| Compound | Symmetry | Case | Method | Result |
|---|---|---|---|---|
| SnSi5 | I-4m2 | at 4.5 GPa | PBEsol | lowest Γ-point phonon frequency excluding acoustic modes (imaginary reported as negative) 71.49 cm^-1; mean phonon thermal conductivity κ$_{ph}$ at a temperature of 300 K 34.11 W/m-K; κ$_L$ (⊥ c, 300 K) 40.26 W/m-K; κ$_l$,avg (300 K, no isotope scattering) 36.81 W/m-K |
| B19 RhMo | Pmma | - | optPBE-vdW | formation energy -0.20 eV per atom |
| orthorhombic InAl$_3$Ag$_4$Sc$_4$ | Imm2 | - | r2SCAN+SOC | density of states N(E) averaged over approximately E$_F$ ± 0.4 eV 0.628 states/eV per atom; E$_{mix}$ (ref. ScAgIn and ScAgAl, both P-6m2) 3.164 meV per atom |
| tetragonal Ga$_3$P$_2$Sb | P-4m2 | - | r2SCAN | formation energy -0.36 eV per atom |
| NbZn | P4/mmm | - | PBEsol | bulk resistivity at room temperature 11.6 micro-ohm cm |
| Li2CaGeSe2S2 | Fmm2 | - | HSE06 | lowest Γ-point phonon frequency excluding acoustic modes (imaginary reported as negative) 90.27 cm^-1 |
| PtPd2 | Cmcm | -4.5% uniaxial strain along [001] | EAM (force field) | lowest Γ-point phonon frequency excluding acoustic modes (imaginary reported as negative) 86.33 cm^-1 |
| NaAgF2 | P21/m | +1% uniaxial strain along [100] | PBEsol+D3(BJ)+SOC | computed smallest direct gap 1.124 eV |